low-density amorphous InGaZnO4 (4.75 g/cm³), nearest metal to an H on metal at interstitial H (charge -1) / HSE06 ΔSCF on r2SCAN geometries (remark: not checked against measurements; a learned potential made the glass; some sites aren't minima in HSE06; some sites include a lasting rearrangement of the glass; most sites probably have a lower form) / dispersion (1 s.d.) of gallium 2p core-level shifts among the 15 such sites occupied by gallium: 0.21 eV / dispersion (1 s.d.) of indium 3d core-level shifts among the 10 such sites occupied by indium: 0.37 eV